Simulation summary

CrFe5Al4 (space group P4/mmm), +2.25% uniaxial strain along [001] | AM05 | mean density of states in a window of roughly ±0.2 eV centred on E$_F$ 1.153 states/eV per atom | DOS spin polarization near E$_F$ -5.02 % | largest on-site spin moment 0.734 μB
Na$_3$Ba$_3$As$_2$Bi (space group P$\bar{6}$2m, No. 189) | BEEF-vdW | electron band mass 0.10 m_0
PtCu5 (space group P2/m) | MACE-MPA-0 (machine-learned potential) | lowest zone-centre optic mode frequency (negative when imaginary) 73.12 cm⁻¹
Rh$_5$Cu$_2$ (space group Immm, No. 71), -2.4% strain applied along the [001] axis | DFT (PBEsol) | energy relative to the unstrained structure 7.689 meV per atom | uniaxial normal stress (compression negative) -8.063 GPa
V$_8$CrMn (space group C2/m, No. 12) | DFT (r2SCAN) | mass density 6.737 g/cc | nearest-neighbor distance averaged over all atoms 2.469 angstrom | unit-cell parameter a 11.86 angstrom | b lattice parameter 4.053 angstrom | cell length c 5.333 angstrom | conventional unit cell angle β 98.45 °
LiGeBiTe$_3$ (space group P3m1, No. 156) | hybrid DFT (HSE06) | V/N 28.7 Å3/atom
CaPdSb (space group P6$_3$/mmc, No. 194) | r2SCAN+SOC | calculated band gap E$_g$ 0.00 eV
HfZr$_4$N$_4$ (space group I4/m, No. 87) | PET-OMat-S (machine-learned potential) (remark: without LO-TO splitting) | highest Γ-point phonon frequency 533 cm⁻¹
MoRh$_3$Al$_2$ (space group P4/mmm, No. 123), uniaxial [001] strain of +1.5%, laterally clamped | r2SCAN-L (remark: doubtful: the average over energy may be far from the value at the Fermi level itself, and can even change the other way) | mean density of states in a window of roughly ±0.2 eV centred on E$_F$ 0.425 states/eV per atom
Ni2In-type SrF$_2$ (space group P6$_3$/mmc, No. 194), at 6 gigapascals | hybrid DFT (HSE06) | unit-cell parameter a 4.084 angstrom | cell length c 5.502 angstrom | mass density 5.250 g/cc | nearest-neighbor distance averaged over all atoms 2.482 angstrom | minimum distance from Sr to its nearest neighbors 2.358 angstrom | longest Sr bond length in the first coordination shell 2.358 angstrom [expt.: SrF2 (fluorite, Fm-3m) at ambient pressure: density 4.24 g/cm³]
C40 TaSi2 (space group P6422), +2% uniaxial strain along [11-20] | HSEsol | mean density of states in a window of roughly ±0.2 eV centred on E$_F$ 0.255 states/eV per atom
ZrRuCoGa (space group P$\bar{4}$2m, No. 111) | DFT (PBEsol) | V/N 14.2 Å3/atom